{"formula": "the gas-phase reaction SeH2 + H2O → SeH(OH) + H2", "xc": "transition-state theory on r²SCAN-D4//PBE0-D3(BJ)", "remark": "not checked against measurements; the barrier from the reactants' complex may be much higher", "log10 of the rate per molecule in s⁻¹ under 100 Pa of the co-reactant (200 °C)": -34.8, "log10 of the rate per molecule in s⁻¹ under 100 Pa of the co-reactant (300 °C)": -28.0, "log10 of the rate per molecule in s⁻¹ under 100 Pa of the co-reactant (400 °C)": -23.3}
{"formula": "gaseous SbOBr2", "case": "name: dibromooxoantimony", "xc": "ωB97X-D3(BJ)", "harmonic wavenumber (mode 1 of 6 in ascending order) [cm-1]": 88, "harmonic wavenumber (mode 2 of 6 in ascending order) [cm-1]": 127, "harmonic wavenumber (mode 3 of 6 in ascending order) [cm-1]": 139, "harmonic wavenumber (mode 4 of 6 in ascending order) [cm-1]": 272, "harmonic wavenumber (mode 5 of 6 in ascending order) [cm-1]": 275, "harmonic wavenumber (mode 6 of 6 in ascending order) [cm-1]": 578}
{"formula": "am-InGaZnO4 with a surface OH concentration of 6.9 per nm²", "case": "C atom (bonded to 3 H and C; one of 3 alike) of intact adsorbed InEt3, at a coverage of 0.86/nm²", "xc": "HSE06 ΔSCF on r²SCAN+rVV10 geometries", "remark": "its lab check passed, but had no case like this; one small patch, and a learned potential made the glass; the surface is metastable, as it has a lower form", "core-level C 1s binding energy (from the vacuum level of the adsorbate-free surface, calibrated to one measured line) [eV]": 289.27}
{"formula": "gaseous RuO2I2", "case": "name: diiododioxoruthenium", "xc": "PBE0-D3(BJ)//ωB97X-D3(BJ)", "remark": "not checked against measurements; probably a little low, as the bonds to iodine come out too short", "vertical electron affinity [eV]": 2.84, "anion vertical detachment energy [eV]": 3.46}